DFT results

Calculations on Ga2Cu2Te3Se(11-1) [C2] with r2SCAN+rVV10 yield an electron affinity χ from a semilocal functional of 4.16 eV and a semi-local DFT ionization potential (IP) of 4.84 eV. Calculations on intermetallic Y15ScAu16 [Fm-3m] with PBEsol yield an E_f of -0.86 eV per atom. With r²SCAN, we obtain for CuBaSeF(112) [P4/nmm] a surface formation energy of 0.49 J m⁻². With r²SCAN, we obtain for the (131) surface of yttrium germanide (Y3Ge7) [Cmmm] a work function φ of 3.87 eV.